With TASK, we obtain for Nb2AlC MAX phase a density of states within about 0.4 eV of the Fermi level of 0.315 states/eV per atom.
Calculations on platinum substituting for hafnium (Pt_Hf) in rock-salt HfN (on 1 of 16 sublattice sites) with MS-PBEl yield a density of states within about 0.4 eV of the Fermi level of 0.285 states/eV per atom.
With BEEF-vdW, we obtain for copper substituting for cobalt (Cu_Co) (site 1 of 2) in Ti2IrRhCo2Al2 [P-4m2, No. 115] (on 1 of 8 sublattice sites) a density of states within about 0.4 eV of the Fermi level of 0.494 states/eV per atom, a spin polarisation near the Fermi level of 35.46 %, a net spin moment of the cell of 5.988 μB and a largest spin moment on one atom of 0.985 μB.
Calculations on phosphorus substituting for selenium (P_Se) (site 1 of 4) in TaMoS2Se2 [P3m1, No. 156] (on 1 of 12 sublattice sites) with HISS yield a density of states within about 0.4 eV of the Fermi level of 0.358 states/eV per atom.
With HSE06, we obtain for ruthenium substituting for nickel (Ru_Ni) in B2 NiAl (on 1 of 16 sublattice sites) a density of states within about 0.4 eV of the Fermi level of 0.295 states/eV per atom.
With rSCAN, we obtain for ZrPd3Hg4 [I4/mmm, No. 139] a density of states within about 0.4 eV of the Fermi level of 0.778 states/eV per atom.
Calculations on Hf4Zr3C2N5 [P1, No. 1] with HSE06 yield a density of states within about 0.4 eV of the Fermi level of 0.233 states/eV per atom.
With PBEsol+U, we obtain for Co2TiSnO6 [R3, No. 146] (remark: doubtful: the run may have ended in a false, metastable or unconverged electronic or spin state) a density of states within about 0.4 eV of the Fermi level of 0.271 states/eV per atom and a spin polarisation near the Fermi level of -100 %.
Calculations on a neutral zinc vacancy (V_Zn) (next to 12 Zn) in RhZn7 [Fm-3m, No. 225] (supercell size: 32 atoms) with HSE06 yield a density of states within about 0.4 eV of the Fermi level of 0.294 states/eV per atom.
Calculations on NiVO4 [C2/m, No. 12] with PBEsol yield a density of states within about 0.4 eV of the Fermi level of 0.366 states/eV per atom, a spin polarisation near the Fermi level of 27.72 % and a largest spin moment on one atom of 0.388 μB.
Calculations on Co substituting for Ni in NiAl7 [Fm-3m] (1 in 4) with rVV10 (remark: doubtful) yield a density of states within about 0.4 eV of the Fermi level of 0.459 states/eV per atom.
With HSE06, we obtain for a neutral carbon interstitial (C_i) in TiV4Cr [C2/m, No. 12] (supercell size: 24 atoms) a density of states within about 0.4 eV of the Fermi level of 0.948 states/eV per atom.
Calculations on In substituting for Sn in Y4SnBi2 [I-42d] (1 in 4) with r2SCAN yield a density of states within about 0.4 eV of the Fermi level of 0.841 states/eV per atom.
With rVV10, we obtain for bismuth substituting for tantalum (Bi_Ta) (site 1 of 2) in Ta2CrSe4Te2 [P3m1, No. 156] (on 1 of 8 sublattice sites) a density of states within about 0.4 eV of the Fermi level of 0.559 states/eV per atom, a spin polarisation near the Fermi level of 22.78 %, a net spin moment of the cell of 7.489 μB and a largest spin moment on one atom of 2.275 μB.
Calculations on CuPd6AuSn4 [P-3m1, No. 164] with r2SCAN yield a density of states within about 0.4 eV of the Fermi level of 0.323 states/eV per atom.
With PBEsol, we obtain for arsenic substituting for germanium (As_Ge) (9-fold site) in SmRh6Ge4 [P-6m2, No. 187] (on 1 of 12 sublattice sites) a density of states within about 0.4 eV of the Fermi level of 1.027 states/eV per atom and a spin polarisation near the Fermi level of 60.66 %.
With r2SCAN, we obtain for Au2Cu4Sn5Bi [P3m1] a density of states within about 0.4 eV of the Fermi level of 0.351 states/eV per atom.
With PBEsol, we obtain for Mg substituting for Sr in cubic perovskite SrFeO3 [Pm-3m] (1 in 7) a density of states within about 0.4 eV of the Fermi level of 0.258 states/eV per atom, a spin polarisation near the Fermi level of -33.30 %, a net spin moment of the cell of 23.22 μB and a largest spin moment on one atom of 2.641 μB.
With r2SCAN, we obtain for a neutral scandium vacancy (V_Sc) in Sc2Ag3 [I4/mmm, No. 139] (supercell size: 25 atoms) a density of states within about 0.4 eV of the Fermi level of 0.633 states/eV per atom.
With r2SCAN, we obtain for Ba2ScPd4Sn3 [P-4m2] a density of states within about 0.4 eV of the Fermi level of 0.612 states/eV per atom.
Calculations on a neutral In vacancy in Y4InSe3 [I4/mmm] (32-atom cell) with HSE06 yield a density of states within about 0.4 eV of the Fermi level of 0.321 states/eV per atom.
Calculations on a neutral hydrogen interstitial (H_i) in ordered Zr0.625Ti0.375N [P2/m, No. 10] (supercell size: 32 atoms) with PBEsol yield a density of states within about 0.4 eV of the Fermi level of 0.360 states/eV per atom.
Calculations on Pb substituting for Al (site 1 of 4) in Al [P31m] (1 in 54) with MVS (remark: doubtful) yield a density of states within about 0.4 eV of the Fermi level of 0.410 states/eV per atom.
Calculations on a neutral silicon vacancy (V_Si) (next to 2 Hf, 9 Si and 3 Ti) in Hf2TiNbSi8 [C222, No. 21] (supercell size: 36 atoms) with HSE06 yield a density of states within about 0.4 eV of the Fermi level of 0.283 states/eV per atom.
Calculations on Sn substituting for Ni in Ti2Ni [Fd-3m] (1 in 8) with r2SCAN yield a density of states within about 0.4 eV of the Fermi level of 1.179 states/eV per atom.
Calculations on a neutral zirconium vacancy (V_Zr) (3-fold site) in ordered ZrSb0.5As0.25P0.25 [P-3m1, No. 164] (supercell size: 32 atoms) with OFR2 yield a density of states within about 0.4 eV of the Fermi level of 0.457 states/eV per atom.
Calculations on Y6Ni2LiCu3Al6 [P-6] with optPBE-vdW yield a density of states within about 0.4 eV of the Fermi level of 0.760 states/eV per atom.
Calculations on a neutral hafnium-on-rhodium antisite defect (Hf_Rh) in Hf3Rh2Al3 [P-62m, No. 189] (supercell size: 24 atoms) with r²SCAN+D3(BJ)+SOC yield a density of states within about 0.4 eV of the Fermi level of 0.527 states/eV per atom.
With GFN1-xTB (tight binding), we obtain for 4Ha-NbSe2 (remark: doubtful: it relaxed to a cell whose proportions differ from the given one's by over 8%) a density of states within about 0.4 eV of the Fermi level of 1.117 states/eV per atom.
With HSE06, we obtain for tantalum substituting for molybdenum (Ta_Mo) in MgScMoO4 [Imma, No. 74] (25% Ta-doped) a density of states within about 0.4 eV of the Fermi level of 0.118 states/eV per atom.
Calculations on Co substituting for Ni (site 2 of 4) in Ni9Si2Sb [P4/mmm] (11.1% Co) with HISS yield a density of states within about 0.4 eV of the Fermi level of 0.283 states/eV per atom.
With r2SCAN, we obtain for chlorine substituting for oxygen (Cl_O) (next to 3 Ir) in MoIr3O8 [R-3, No. 148] (on 1 of 16 sublattice sites) a density of states within about 0.4 eV of the Fermi level of 0.345 states/eV per atom.